Simulation summary

* Li3Ag15IBr17 (space group P31m, #157): DD-RSH-CAM with spin-orbit coupling calculated band gap 2.91 eV
* LiCu2SbS4 (space group I-4, #82), (100) surface plane: r²SCAN+rVV10 surface energy 0.63 J/m2
* D023-ZrGa3 (space group I4/mmm): r²SCAN volume 17.0 Å³/atom
* Ti24Nb2O53 (space group C2, #5): r²SCAN+U density 4.01 g/cm³, energy above competing phases 35 meV/atom
* Pt3Ga2 (space group Pnma, #62): a learned potential, on a structure that the potential relaxed and DFT didn't volume by a learned potential, on a structure that it relaxed and DFT didn't 15.92 Å³ per atom, formation energy by a learned potential, on a structure that it relaxed and DFT didn't -0.574 eV per atom, energy above rivals by a learned potential, on a structure that it relaxed and DFT didn't 62 meV per atom
* HfNb4Si2Sb (space group C2/m, #12): r²SCAN density 8.63 g/cm³, energy above competing phases 2 meV/atom, cohesive energy 6.16 eV/atom, states at Fermi level 0.47 per eV per atom
* Pb5HfSi4O15 (space group P1, #1): r²SCAN shear modulus 22 GPa, Young's modulus 56 GPa
* Be7H4Te5 (space group P1, #1), Sb replacing Te (SbTe): the study of a defect (r²SCAN+rVV10, against HSE06's band edges, with one trapped carrier's self-interaction removed) defect's formation energy in mid-gap, under the growth that favours it 0.41 eV
* BaLuHO2 (space group P4/mmm, #123): r²SCAN density 7.42 g/cm³, energy above competing phases 55 meV/atom, cohesive energy 5.52 eV/atom
* AuAlF8 (space group P-1): r²SCAN+rVV10 net moment 0.00 μB/atom
* fergusonite yttrium niobate (space group C2/c, #15): r²SCAN electron self-trapping energy 0.65 eV, depth of the self-trapped electron's level 1.56 eV, depth of the level of an electron self-trapped on Nb 1.56 eV
* TeSO5 (space group P-1, #2): r²SCAN+rVV10 net moment 0.00 μB/atom
* Li2CaMo6Se8 (space group P-1, #2): r²SCAN density 6.21 g/cm³, energy above competing phases 43 meV/atom, cohesive energy 4.39 eV/atom
* Y3Bi5O8I8 (space group Cmm2, #35), Pb replacing Bi (PbBi): r²SCAN+rVV10, against HSE06's band edges dopant acceptor level above the valence-band top 0.40 eV, defect's deepest level, from the nearer band edge 0.40 eV
* TlTiSbO6 (space group P312, #149), (0001) surface plane: r²SCAN ionization energy 7.56 eV
* RbLiSe (space group P4/nmm): the study of doping limits (r²SCAN+rVV10, against HSE06's band edges) p-type doping limit above the valence-band top -0.43 eV, n-type doping limit below the conduction-band bottom -0.04 eV
* Mg5Tl2In12Si5As4P20 (space group I-42m, #121): r²SCAN volume 24.4 Å³/atom
* Ca3V2O8 (calcium orthovanadate) (space group R-3c, #167), ion: Cu, by: interstitial, directions: 1: a search for hops corrected in HSE06 (with a learned potential, which alone relaxed some or all structures) migration barrier for interstitial Cu along the easiest path, by HSE06 3.21 eV
* Sc4Hf3ZrFe16 (space group Cmm2), (100) surface: r²SCAN surface energy 2.34 J/m2
* NaLi5Mg2V8B18F2 (space group P3m1, #156): r²SCAN energy of formation -0.88 eV/atom
* La4CuAl3O12 (space group P21/c, #14): r²SCAN density 6.69 g/cm³, energy above competing phases 10 meV/atom, cohesive energy 6.49 eV/atom
* Mg15Hf16GeN32 (space group P-4m2, #115), (001) surface plane: r²SCAN surface energy 1.27 J/m2
* Ho3CuGeS7 (space group P63, #173): HSE06 (remark: 4f levels left out) calculated band gap 2.78 eV
* Ga3O3(PO4) (space group R3m, #160), (01-11) surface plane: r²SCAN surface energy 1.47 J/m2
* Zr2Pb2C (space group P-3m1, #164), (0001) surface plane: r²SCAN (remark: on (0001), next to Pb) barrier to splitting gaseous H2 in r2SCAN 1.35 eV, transition-state energy for splitting H2 in r2SCAN 1.35 eV, energy of H2's fragments side by side in r2SCAN 0.84 eV
* CsC4 (space group R-3m): r²SCAN+rVV10 volume 22.6 Å³/atom
* BaAl2C2 (space group I4/mcm, #140): r²SCAN net moment 0.00 μB/atom
* K4Ba4Bi4HfSn3O24 (space group Fmmm, #69): r²SCAN density 7.10 g/cm³, energy above competing phases 30 meV/atom, cohesive energy 4.63 eV/atom
* LiTlIn2Se4 (space group R-3m, #166): r²SCAN+rVV10 shear modulus 28 GPa, Young's modulus 70 GPa
* InGa2Te3 (space group C2/m, #12): r²SCAN+rVV10 volume 32.4 Å³/atom
* PbTcO3 (space group Imma, #74): r²SCAN net moment 0.00 μB/atom
* MgHgTe2 (space group R3m), temperature: 300: r²SCAN+rVV10 lattice thermal conductivity along c at 300 K by the Boltzmann equation in r2SCAN 1.04 W/(m K)